Computed values

aluminate sodalite Ca4Al6O12S, neutral Al monovacancy, Al-rich / r2SCAN / defect formation energy: 13.17 eV